Calculated properties

Compound	Space group	Case	Theory	Average volume per atom [Å3/atom]
Na3MnO4	Pmn21	-	r2SCAN+U	14.5
Fe₃Ga₂Mn₆SiTi₆	C2/m	-	r2SCAN	14.1
Ba₂FeN₃Sr	R3̄	-	r2SCAN	21.4
IrO₅Sc₂	P2/m	spin-unpolarized	r2SCAN	11.4